First-principles data

barium gold bismuth arsenide (Ba₂Au₂BiAs) (P6̄m2); r2SCAN+rVV10; interband ε2 (0.5 eV): 2.1; interband ε2 (0.75 eV): 5.6; interband ε2 (1 eV): 13; interband ε2 (1.25 eV): 11; interband ε2 (1.5 eV): 9.5; interband ε2 (2 eV): 19